Simulation summary

formula	space group	functional	calculated smallest direct gap [eV]	experimental value
Bi2Te2Se	#166	HSEsol	0.321	band gap = 0.3 eV